We ran HSE06 ΔSCF on r2SCAN geometries on an In atom (with a share of the trapped electrons; neighbours O at 2.03, 2.26 and 2.30 Å; nearest metal Ga at 2.66 Å; 1.45 Å from the defect) at an O vacancy (charge 0; the missing O was bonded to 2 In and 1 Ga; nearest metals In at 1.4 Å, Ga at 1.8 Å, In at 2.9 Å, In at 3.3 Å and Zn at 3.5 Å) in amorphous mixed oxide of indium, gallium and zinc in the atomic proportions 3:1:1 (remark: not checked against measurements; a learned potential made the glass; includes a lasting rearrangement of the glass) and found that its In 3d chemical shift in binding energy, referenced to the average of all In sites in the defect-free film is 0.17 eV.

When an O atom (bonded to 1 In, 1 Ga and 1 Zn; to 2 In, 1 Ga and 1 Zn without the defect; 3.21 Å from the defect) at an O vacancy (charge +2; the missing O was bonded to 1 In and 1 Ga; nearest metals In at 2.3 Å, Zn at 2.9 Å, Ga at 3.1 Å, In at 3.2 Å and In at 3.3 Å) in amorphous InGaZnO4 (cooled at 3 K/ps) is calculated with LAK on r2SCAN geometries (remark: such values missed their lab check; a learned potential made the glass; includes a lasting rearrangement of the glass; the sign means little, as η is near 1), the NQCC C_Q for ¹⁷O is -3.55 MHz.

We ran BEEF-vdW on rev-vdW-DF2 geometries on an ordered monolayer of the sulfonic acid C4H10O3S (R-SO3H → RSO3* + H*, R = butyl, H* on a surface anion) on clean rutile TiO<sub>2</sub>(110) (packing density 2.61 molecules/nm², 1 per supercell) (remark: not checked against measurements; sensitive to the slab's thickness) and found that its reaction energy per molecule relative to the uncoated surface and gas-phase molecules (negative = favorable) is -1.78 eV.

We ran r2SCAN on a W-on-Ge substitution (W<sub>Ge</sub>) in rutile germanium oxide in No. 136 (charge state +1, 1 unpaired electron) and found that its distance of the tungsten atom from its nominal lattice position is 0.00 Å.

We ran r2SCAN on r2SCAN+rVV10 geometries on a V atom (in Cl3HOV; bonded to O and 3 Cl, and to O of the surface) of the adsorbed product of the step O-H* + VOCl3 → O-VCl3(OH)* on silanol-terminated SiO<sub>2</sub> (α-cristobalite, (101) face) with 4.9 single ≡Si–OH sites per nm² (adsorbate coverage of 0.61 per nm²) (remark: the product may have lower forms) and found that its Bader charge on V in the ground state is 2.13 e.

We ran rev-vdW-DF2//r2SCAN+rVV10 on the etch step *Al + *OH + HCl(g) → *Al-Cl + H2O(g) (HCl turning OH into H2O; once the site has reacted with 1 HCl) on clean α-Al<sub>2</sub>O<sub>3</sub>(1-102) surface (periodic slab with a lateral area of 1.22 nm²) (remark: not checked against measurements; a higher saddle may lie on the way; includes a rearrangement after desorption; the saddle covers only a later part of the step) and found that its overall activation barrier including desorption (largest uphill energy difference from any state to a later one) is 1.46 eV.

When a Cl atom (bonded to Si, and to Ga of the surface) of intact adsorbed SiMe3Cl on adsorbate-free β-Ga<sub>2</sub>O<sub>3</sub>(010) (adsorbate coverage of 0.73 per nm²) is calculated with r2SCAN ΔSCF on r2SCAN+rVV10 geometries (remark: its lab check passed, but had no case like this; the surface is metastable, as it has a lower form; at best metastable, as a reacted form is lower), the Cl 2p3/2 binding energy (referenced to the vacuum level of the adsorbate-free surface, calibrated to one measured line) is 206.31 eV.

When a Cd-on-N substitution (Cd<sub>N</sub>) in divanadium nitride in No. 162 (most stable of the symmetry-inequivalent sites, chemical-potential limits from the pure elements or the onset of spontaneous vacancies, other compounds neglected) is calculated with r2SCAN (remark: not checked against measurements), the Cd impurity formation energy in the V-rich limit, referenced to bulk Cd is 6.31 eV and the Cd impurity formation energy in the N-rich limit, referenced to bulk Cd is 9.60 eV.

When a surface Hf atom (bonded to 6 O, and to Cl of the adsorbate; 1.1 Å below the adsorbate-free surface's top heavy atom) beside intact adsorbed MoO2Cl2 on OH-terminated m-HfO<sub>2</sub>(001) (7.6 bridging OH nm⁻²) (adsorbate coverage of 0.95 per nm²) is calculated with HSE06 ΔSCF on r2SCAN+rVV10 geometries (remark: its lab check passed, but had no case like this; its calibration, in a metal, may not carry over; less sure for a transition metal in a compound), the Hf 4f7/2 binding energy (referenced to the vacuum level of the adsorbate-free surface, calibrated to one measured line) is 21.33 eV.

When one impact of a neutral 25 eV Ne atom on (100)-oriented silicon with 13.5 × 10¹⁴ fluorine atoms/cm² added to its bare p(2×2) asymmetric-dimer surface (normal incidence, b(F) = 0.72 Å and b(Si) = 1.81 Å, with F 1.0 Å above and Si 0.2 Å below the top, T<sub>s</sub> = 0 K) is calculated with r2SCAN molecular dynamics (remark: not checked against measurements; one trajectory, not a mean), the outgoing kinetic energy of the scattered neon projectile is 2.54 eV, the E<sub>f</sub>/E<sub>i</sub> of the scattered Ne is 10.1 %, the final polar angle of the scattered Ne atom relative to the surface normal is 28 degrees and the deflection angle of the reflected Ne from its incoming direction is 152 degrees.

When the band of the rock of CH3 bonded to N (the highest in wavenumber of 3 such; one mode per cell) at the reacting site after the step SiMe3(NMe2) → SiMe3* + NMe2* on ruthenium(0001) carrying a quarter monolayer of oxygen in hcp hollows, (2×2) (lateral cell size 1.0 nm²) is calculated with r2SCAN+rVV10 (remark: such values missed their lab check in r2SCAN+rVV10; the product may have lower forms), the band position (harmonic approximation) is 1209 1/cm.

When the scission by HF(aq) with HCl(aq) of the Si–N bond in the Si(NH<sub>2</sub>)<sub>2</sub>(OH)-N(SiH<sub>3</sub>)<sub>2</sub> cluster model of SiN_x (3 additional explicit water molecules, 1 M preassociated etchant, associative pathway) is calculated with ωB97M-V/SMD//B3LYP-D4 (remark: this method missed its lab check), the reactant complex (RC) electronic energy relative to infinitely separated reactants is -99.6 kJ/mol, the E<sub>el</sub>(TS1) − E<sub>el</sub>(separated reactants) for Si–F bond formation with H transfer is -86.1 kJ/mol, the first-intermediate (adduct) electronic energy relative to the free reactants is -128.0 kJ/mol, the electronic energy of TS2 (H transfer) relative to the separated reactants is -127.0 kJ/mol, the electronic energy of the second intermediate (adduct) relative to the isolated reactants is -177.6 kJ/mol and the relative electronic energy of TS3 (Si–O bond forming, separated reactants = 0) is -174.4 kJ/mol.

When a Ga vacancy near the interface of Al2O3 on Ga-terminated GaAs(001) (6.1 Å into the GaAs from interface 1, the upper cation-terminated (001) face of GaAs against Al2O3, at a site bonded to 4 As, Fermi level at the VBM of GaAs, against α-Ga) is calculated with r2SCAN (remark: one site in one model; not converged with the cell's size; not checked against measurements), the formation energy for a defect charge of -2 is 3.93 eV and the formation energy for a defect charge of -3 is 4.46 eV.

We ran r2SCAN on HSE06 geometries on a Mo-on-Zn substitution (Mo<sub>Zn</sub>) in zinc(II) oxide (charge +3, spin 1/2, about Cs symmetry, nucleus: O with 1 Mo at 1.79 Å and 2 Zn at 2.13 to 2.14 Å, 1.79 Å from the atom with the most spin) (remark: in a test radical the isotropic part was over 25% off the all-electron value) and found that its isotropic part of the ¹⁷O hyperfine tensor is 3.17 MHz and its anisotropic ¹⁷O hyperfine coupling constant b (A∥ = a + 2b) is 1.92 MHz.

When AlN(0001), with OH on three in four of the top Al atoms and H2O on the rest, after adsorbing 4.0 HF per nm² (1.00 nm² cell) is calculated with r2SCAN+rVV10 (remark: a rebuilt layer, which a real surface needn't reach; the polar slab has an unscreened field; the starting surface has a lower form), the number of back bonds broken in the simulation cell is 9.

We ran B3LYP-D4/C-PCM with no outer waters on [WO<sub>3</sub>(C<sub>6</sub>H<sub>5</sub>O<sub>3</sub>)(OH)]²⁻(aq) (distorted octahedral, singlet, ligand bound by 1 carbonyl O and 1 phenolic O; ligand, in any protonation state: maltolate) and found that its maximum harmonic frequency ω<sub>max</sub> is 3821 1/cm.